Calculated properties

We ran r2SCAN on TaNiRhZn (F$\bar{4}$3m) and found that its number of electrons in occupied 5d states per Ta atom is 4.1, its occupied Ta 5d band centre relative to E$_F$ is -3.27 eV, its number of electrons in occupied 3d states per Ni atom is 8.8, its occupied Ni 3d band centre relative to E$_F$ is -2.58 eV, its number of electrons in occupied 4d states per Rh atom is 8.4 and its occupied Rh 4d band centre relative to E$_F$ is -3.48 eV.

We ran r2SCAN+U on TlPu$_2$O$_6$ (P312) and found that its number of electrons in occupied 6s states per Tl atom is 0.9, its normalized first moment of the occupied Tl 6s projected density of states about the VBM is -5.87 eV, its number of electrons in occupied 6p states per Tl atom is 0.7, its normalized first moment of the occupied Tl 6p projected density of states about the VBM is -3.90 eV, its number of electrons in occupied 6d states per Pu atom is 1.4 and its normalized first moment of the occupied Pu 6d projected density of states about the VBM is -3.59 eV.

We ran r2SCAN on Cu$_{14}$GaSi (Amm2) and found that its number of electrons in occupied 3p states per Si atom is 3.3 and its occupied Si 3p band centre relative to E$_F$ is -4.80 eV.

When Eu$_2$Mn(BO$_3$)$_2$ (C2/m) is calculated with r2SCAN+U, the number of electrons in occupied 5d states per Eu atom is 0.8, the normalized first moment of the occupied Eu 5d projected density of states about the VBM is -6.80 eV, the number of electrons in occupied 4f states per Eu atom is 6.9, the normalized first moment of the occupied Eu 4f projected density of states about the VBM is -0.22 eV, the number of electrons in occupied 3d states per Mn atom is 5.2 and the normalized first moment of the occupied Mn 3d projected density of states about the VBM is -5.05 eV.

We ran r2SCAN on Sr2Ag3AuAl4 (P-4m2) and found that its number of electrons in occupied 4d states per Ag atom is 9.8, its occupied Ag 4d band centre relative to E$_F$ is -5.50 eV, its number of electrons in occupied 5d states per Au atom is 9.6, its occupied Au 5d band centre relative to E$_F$ is -5.23 eV, its number of electrons in occupied 3p states per Al atom is 2.6 and its occupied Al 3p band centre relative to E$_F$ is -2.49 eV.

We ran r2SCAN on Ca$_2$Ni$_4$SnAs$_3$ (P$\bar{4}$m2) and found that its number of electrons in occupied 3d states per Ni atom is 9.0, its occupied Ni 3d band centre relative to E$_F$ is -1.94 eV, its number of electrons in occupied 5s states per Sn atom is 1.5, its occupied Sn 5s band centre relative to E$_F$ is -7.86 eV, its number of electrons in occupied 5p states per Sn atom is 3.0 and its number of electrons in occupied 4s states per As atom is 1.7.

We ran r2SCAN on Ca4GaNbO8 (P21/c) and found that its number of electrons in occupied 4s states per Ga atom is 0.6, its normalized first moment of the occupied Ga 4s projected density of states about the VBM is -6.78 eV, its number of electrons in occupied 4p states per Ga atom is 0.9, its normalized first moment of the occupied Ga 4p projected density of states about the VBM is -2.48 eV, its number of electrons in occupied 4d states per Nb atom is 2.6 and its normalized first moment of the occupied Nb 4d projected density of states about the VBM is -3.50 eV.

We ran r2SCAN on Bi$_6$ZnO$_7$(PO$_4$)$_2$ (C2) and found that its number of electrons in occupied 6s states per Bi atom is 1.8, its normalized first moment of the occupied Bi 6s projected density of states about the VBM is -8.01 eV, its number of electrons in occupied 6p states per Bi atom is 1.3, its normalized first moment of the occupied Bi 6p projected density of states about the VBM is -3.48 eV, its number of electrons in occupied 3d states per Zn atom is 9.9 and its normalized first moment of the occupied Zn 3d projected density of states about the VBM is -4.35 eV.

When C$_8$H$_{14}$N$_4$O$_4$S$_2$Zn (C2/c) is calculated with r2SCAN+rVV10, the number of electrons in occupied 2p states per N atom is 3.8, the normalized first moment of the occupied N 2p projected density of states about the VBM is -5.47 eV, the number of electrons in occupied 1s states per H atom is 0.6, the normalized first moment of the occupied H 1s projected density of states about the VBM is -6.16 eV, the number of electrons in occupied 3p states per S atom is 4.5 and the normalized first moment of the occupied S 3p projected density of states about the VBM is -1.59 eV.

We ran r2SCAN+U on FeNbMoO6 (P42nm) and found that its number of electrons in occupied 2p states per O atom is 4.9 and its normalized first moment of the occupied O 2p projected density of states about the VBM is -4.13 eV.

When CaMg$_2$As$_2$ (P$\bar{3}$m1) is calculated with r2SCAN, the number of electrons in occupied 4s states per As atom is 1.8, the normalized first moment of the occupied As 4s projected density of states about the VBM is -10.11 eV, the number of electrons in occupied 4p states per As atom is 5.0 and the normalized first moment of the occupied As 4p projected density of states about the VBM is -1.95 eV.

When CaLa$_2$CrO$_6$ (P$\bar{1}$) is calculated with r2SCAN+U, the number of electrons in occupied 2p states per O atom is 4.9 and the normalized first moment of the occupied O 2p projected density of states about the VBM is -2.33 eV.

When Zn$_2$RhF$_8$ (C2/m) is calculated with r2SCAN, the number of electrons in occupied 3d states per Zn atom is 9.9, the normalized first moment of the occupied Zn 3d projected density of states about the VBM is -4.08 eV, the number of electrons in occupied 4d states per Rh atom is 6.6, the normalized first moment of the occupied Rh 4d projected density of states about the VBM is -3.20 eV, the number of electrons in occupied 2p states per F atom is 5.6 and the normalized first moment of the occupied F 2p projected density of states about the VBM is -3.71 eV.

When CuZnF$_6$ (P$\bar{3}$1c) is calculated with r2SCAN, the number of electrons in occupied 3d states per Cu atom is 8.6, the occupied Cu 3d band centre relative to E$_F$ is -3.95 eV, the number of electrons in occupied 3d states per Zn atom is 9.8, the occupied Zn 3d band centre relative to E$_F$ is -4.06 eV, the number of electrons in occupied 2p states per F atom is 5.6 and the occupied F 2p band centre relative to E$_F$ is -2.37 eV.

We ran r2SCAN on Mg$_3$Zr$_{13}$ (Amm2) and found that its number of electrons in occupied 4d states per Zr atom is 3.2 and its occupied Zr 4d band centre relative to E$_F$ is -1.36 eV.

We ran r2SCAN+U on calcite-type vanadium(III) borate (R$\bar{3}$c) and found that its number of electrons in occupied 3d states per V atom is 3.1, its normalized first moment of the occupied V 3d projected density of states about the VBM is -2.14 eV, its number of electrons in occupied 2p states per B atom is 1.0, its normalized first moment of the occupied B 2p projected density of states about the VBM is -6.42 eV, its number of electrons in occupied 2p states per O atom is 5.0 and its normalized first moment of the occupied O 2p projected density of states about the VBM is -4.71 eV.